tetragonal hafnium oxide | MACE-MPA-0 (machine-learned potential) | energy relative to the Pbca structure 38.75 meV/atom